[HSE06] arsenic triselenide (C2/m, #12), Al at an interstitial site, using elemental reference phases for the atomic chemical potentials (remark: a lower state may be missing; not checked against measurements): defect formation energy E^f for a mid-gap Fermi level = -1.05 eV, stable charge state q at midgap EF = 1 e, E_f(q = +3, EF = E_VBM) = -2.01 eV, E_f(q = +1, EF = E_VBM) = -1.56 eV
[rev-vdW-DF2 with HSE06 band edges] Mg3CdTe4 (P-43m), Ca on Cd's site, an ordered alloy, with the pure elements as reservoirs (remark: not checked against measurements): defect formation energy E^f for a mid-gap Fermi level = -1.76 eV, stable charge state q at midgap EF = 0.00 e
[r2SCAN+rVV10 with HSE06 band edges] ordered In0.75Al0.25As (P-43m, #215), Br dopant on an As site, ordered alloy, chemical potentials referenced to the elemental phases (remark: not checked against measurements): defect formation energy E^f for a mid-gap Fermi level = 0.13 eV, stable charge state q at midgap EF = 2 e
[HSE06] MgZn7Se8 (F-43m), W on Zn's site, an ordered alloy, on the 4b site with 4 Se neighbours at a mean 2.47 Å, with the pure elements as reservoirs (remark: a hybrid suits this metal reservoir poorly; not checked against measurements): defect formation energy E^f for a mid-gap Fermi level = 4.23 eV, stable charge state q at midgap EF = 2 e, E_f(q = +2, EF = E_VBM) = 1.73 eV, E_f(q = +1, EF = E_VBM) = 3.00 eV, E_f(q = 0, EF = E_VBM) = 4.88 eV
[r2SCAN with HSE06 band edges] cubic scandium oxide (Ia-3, #206), Ag at an interstitial site, using elemental reference phases for the atomic chemical potentials (remark: a lower state may be missing; not checked against measurements): defect formation energy E^f for a mid-gap Fermi level = 4.47 eV, stable charge state q at midgap EF = 1 e
[HSE06] Al4Sb3As (P-43m), I on Sb's site, an ordered alloy, with the pure elements as reservoirs (remark: not checked against measurements): defect formation energy E^f for a mid-gap Fermi level = 1.35 eV, stable charge state q at midgap EF = 2 e, E_f(q = +2, EF = E_VBM) = -0.08 eV, E_f(q = +1, EF = E_VBM) = 1.09 eV, E_f(q = 0, EF = E_VBM) = 2.28 eV
[r2SCAN with HSE06 band edges] luzonite-type Ga0.75Al0.25As, Sn dopant on an As site, ordered alloy, chemical potentials referenced to the elemental phases (remark: not checked against measurements): defect formation energy E^f for a mid-gap Fermi level = 1.90 eV, stable charge state q at midgap EF = -1 e
[HSE06] Al2SbAs (P-4m2), Ru on Al's site, an ordered alloy, with the pure elements as reservoirs (remark: a hybrid suits this metal reservoir poorly; not checked against measurements): defect formation energy E^f for a mid-gap Fermi level = 2.16 eV, stable charge state q at midgap EF = 0.00 e, E_f(q = +1, EF = E_VBM) = 1.78 eV, E_f(q = 0, EF = E_VBM) = 2.16 eV, E_f(q = -1, EF = E_VBM) = 3.21 eV